DFT results

the monoclinic Hg$_4$CdS$_5$ (010) surface (space group Cm) (4.2 Å film) was studied in HSE06, where its surface energy equals 0.18 J/m2.